First-principles data

DFT (PBEsol) gives NiCu (P-3m1) an intraband plasma frequency ωp (E ∥ c) of 4.776 eV, a direction-averaged resistivity scaling figure of merit (ρ0λ) of 6.494 10⁻¹⁶ Ω m², a basal-plane resistivity scaling figure of merit (ρ0λ) of 5.559 10⁻¹⁶ Ω m² and a ρ0 × λ (∥ c) of 9.789 10⁻¹⁶ Ω m².